Formula, System, Functional, Remark, Result
bare (010)-oriented β-Ga2O3 surface, "surface Ga atom (bonded to 5 O; 1.7 Å below the adsorbate-free surface's top heavy atom) beside reacted B2H6 (split into B2H5 (on O) and H (on Ga)), surface concentration Γ = 0.73 nm⁻²", r2SCAN ΔSCF on r2SCAN+rVV10 geometries, "its lab check passed, but had no case like this; the surface is metastable, as it has a lower form; other products may be lower", "E_B(Ga 2p3/2) − E_B(substrate Ga 2p3/2) 0.06 eV; Ga 2p3/2 CLS in the initial-state approximation, relative to the substrate peak 0.06 eV; final-state term of ΔE_B(Ga 2p3/2) relative to the substrate peak 0.00 eV"
clean GaAs(110), "surface Ga atom (bonded to 3 As, and to O of the adsorbate; 0.5 Å below the adsorbate-free surface's top heavy atom; one of 2 alike) beside intact adsorbed O2, surface concentration Γ = 0.74 nm⁻²", HSE06 ΔSCF on r2SCAN+rVV10 geometries, "its lab check passed, but had no case like this; a bond of the surface opens", E_B(Ga 2p3/2) − E_B(substrate Ga 2p3/2) 0.28 eV
clean GaN(10-10), "surface Ga atom (bonded to 3 N, and to Cl of the adsorbate; level with the adsorbate-free surface's top heavy atom) beside reacted HCl (split into Cl (on Ga) and H (on N)), surface concentration Γ = 1.01 nm⁻²", r2SCAN ΔSCF on r2SCAN+rVV10 geometries, "its lab check passed, but had no case like this; other products may be lower", "E_B(Ga 2p3/2) − E_B(substrate Ga 2p3/2) 0.58 eV; Ga 2p3/2 CLS in the initial-state approximation, relative to the substrate peak 0.30 eV; final-state term of ΔE_B(Ga 2p3/2) relative to the substrate peak 0.28 eV"